Computed values

| compound | symmetry | theory | result |
|---|---|---|---|
| Cu7O4(TeO4)2(SO4)2 | P-1 | DFT (r2SCAN) | nearest neighbours (S–O) 1.45 Å; nearest neighbours (Cu–O) 1.77 Å; nearest neighbours (Te–O) 1.90 Å |
| Ba3SbO | Cmcm | r2SCAN+rVV10 | mean Bader charge (Ba) 1.11 e; mean Bader charge (Sb) -1.86 e; mean Bader charge (O) -1.48 e |